DFT results

formula  space group  system  method  remark  formation energy per atom [eV atom⁻¹]  measured
Mg₃GaN  Pm3̄m  -  PBEsol  -  -0.4  -
ordered GaSe₀.₇₅S₀.₂₅  P3m1  -  PBE+D3(BJ)  -  -0.6  -
AuGaS2  P-6m2  -  SevenNet-0 (machine-learned potential)  doubtful: it includes the strain energy of another functional's geometry  -0.2  -
tetragonal barium titanate  -  -  PBE  -  -3.1  formation enthalpy -1647 kJ/mol, or -3.414 eV/atom (298 K)
PbSi7C8  R3m  -  PBEsol  -  0.1  -
Ca₃Cu₂NiSn₃  Imm2  -  PBE  -  -0.5  -
Li₆SiTe  Pmmm  -  PET-MAD-S 1.6 (machine-learned potential)  -  -0.4  -
Gd₂WBC  P4₂/mnm  -  PBE+U  -  -0.2  -
Sc₂CoZn₄Pb₄  Pmm2  -  PBEsol  doubtful: it includes the strain energy of another functional's geometry  -0.1  -
SnO  Pmn21  -  SevenNet-0+D3(BJ) (machine-learned potential)  -  -1.3  SnO (P4/nmm): formation enthalpy -285.8 kJ/mol (298 K)
CrVO4-type PVO₄  Cmcm  spin-polarized, FM  LAK  doubtful: it includes the strain energy of another functional's geometry  -2.7  -
Y₂TlP₃  P6̄m2  -  RPBE  doubtful: it includes the strain energy of another functional's geometry  -0.7  -